First-principles data

DFT-LDA gives tetragonal Ru2LaLiO6 [P4/mmm] an electronic DOS in a window of about ±0.2 eV centered on the Fermi energy of 0.743 states/eV per atom and a maximum local spin moment of 0.002 μB. GGA-PBEsol gives rhombohedral MnNi [R-3m] (remark: doubtful) an electronic DOS in a window of about ±0.2 eV centered on the Fermi energy of 1.660 states/eV per atom and a Fermi-surface average of vF of 2.787 10⁵ m/s. RPBE gives VWCN [R3m] an electronic DOS in a window of about ±0.2 eV centered on the Fermi energy of 0.452 states/eV per atom and a Fermi-surface average of vF of 4.435 10⁵ m/s. GGA-PBEsol gives monoclinic Pd2BaAs2 [C2/m] (lattice parameters set to BaNi2As2 values) an electronic DOS in a window of about ±0.2 eV centered on the Fermi energy of 0.772 states/eV per atom. r²SCAN predicts that Mn3Ni3BiP2 [P-6] has an electronic DOS in a window of about ±0.2 eV centered on the Fermi energy of 0.429 states/eV per atom, a spin polarization near the Fermi level of -2.95 % and a maximum local spin moment of 3.508 μB. GGA-PBEsol gives HfTi3N2 [Amm2] (+1% uniaxial strain along [010]) an electronic DOS in a window of about ±0.2 eV centered on the Fermi energy of 0.476 states/eV per atom, a ΔE vs. the undeformed cell of 1.291 meV/atom and a stress along the uniaxial loading direction (positive for tension) of 3.453 GPa. PW91 gives cubic zinc arsenide [Pn-3m] (remark: doubtful) an electronic DOS in a window of about ±0.2 eV centered on the Fermi energy of 0.168 states/eV per atom. BLYP predicts that rhombohedral SbB3P4 [R3m] (external pressure of 3 GPa) has an electronic DOS in a window of about ±0.2 eV centered on the Fermi energy of 0.130 states/eV per atom.